First-principles data

(101) α-cristobalite SiO₂ bearing 4.9 NH₂ groups per nm², etch step (*O)2SiF2 + HCl(g) → (*O)SiClF2 + *OH (HCl breaking the Si-O back bond; once the site has reacted with 1 HF), lateral cell size: 1.63 nm² by transition-state theory on RPBE//r2SCAN+rVV10 (remark: r2SCAN+rVV10 missed its lab check on barriers; a proton is already shared or passed in the adsorbed state; the surface is metastable, as it has a lower form; this method's largest rise lies between other states) -> common logarithm of the rate coefficient in s⁻¹ for crossing the barrier from the adsorbed state at 25 °C -15.9, common logarithm of the rate coefficient in s⁻¹ for crossing the barrier from the adsorbed state at 250 °C -3.8